Computed values

Formula	Space group	System	Method	Remark	Result	experimental value
GaAlNAs	Pmc2_1	O(N), 25% O-doped	PBE	-	lattice parameter along the a axis 3.608 Å; unit-cell edge length b 6.249 Å; unit cell dimension c 5.924 Å; average bond length at the dopant site (4 nearest neighbors) 2.087 Å; change in cell volume per atom 1.709 %	-
In2SeS	Cm	2D sheet, 2-layer	PET-MAD-S 1.6+D3(BJ) (machine-learned potential)	-	cleavage energy 0.31 J m⁻²	-
(11-20) Co3Ge2 surface	P-6m2	film 5.8 angstroms in thickness	PBEsol	-	DOS within ~0.2 eV of EF 1.109 states/eV per atom; spin polarisation in the vicinity of the Fermi level -47.15 %; largest single-site spin moment (m_max) 1.042 μB	-
(110) ZnO surface	F-43m	film 4.8 angstroms in thickness	HSE06@PBE	-	calculated E_gap 3.17 eV	bulk ZnO (zinc blende, F-43m): band gap 3.27 eV
NiH	-	(001) slab, roughly 9 angstroms thick	PBE	-	work function φ 4.81 eV	-
NiCu5	-	(010) slab, ca. 11 Å thick, outermost copper exchanged for gold	PBEsol	-	DOS within ~0.2 eV of EF 0.373 states/eV per atom	-
rock-salt HfN	Fm-3m	(110) surface, 7.9 Å film	PBE	doubtful: it includes the strain energy of another functional's geometry	surface formation energy 2.82 J m⁻²	-
Li4B2O5	C2/c	-	LDA	-	me* 0.75 m_0	-
(010) orthorhombic TiNiSi surface	-	film 7.3 angstroms in thickness	PBEsol	-	DOS within ~0.2 eV of EF 1.046 states/eV per atom	-
(110) Zn3SO2 surface	Cmc2_1	film 15.3 angstroms in thickness	HSE06@PBE	-	ionization potential (IP) 7.51 eV	-
2H-LaBr2	-	2D sheet, 2-layer	PBE+D3(BJ)	-	DOS within ~0.2 eV of EF 1.450 states/eV per atom	-
(111) antifluorite Li2O surface	-	film 7.9 angstroms in thickness	LDA	-	ionization potential (IP) 4.42 eV	-
Ta2O5	Cm	V(O)^× (site 8 of 11), 42-atom cell, O-rich growth conditions	LDA	-	formation enthalpy 5.58 eV	-
GeSb4Te4	P-3m1	Sb(Ge)^×, 36 atoms per supercell	PBE	doubtful	total spin magnetic moment of the cell 0.020 μB; largest single-site spin moment (m_max) 0.001 μB	-
HfTi2N3	C2/c	(010) surface, 13.8 Å film	PBEsol	-	DOS within ~0.2 eV of EF 0.435 states/eV per atom	-
Ba2TiTaO6	P4/mmm	O(i)^×, 30 atoms per supercell	PBEsol	doubtful: the average over energy may be far from the value at the Fermi level itself, and can even change the other way	DOS within ~0.4 eV of EF 0.128 states/eV per atom	-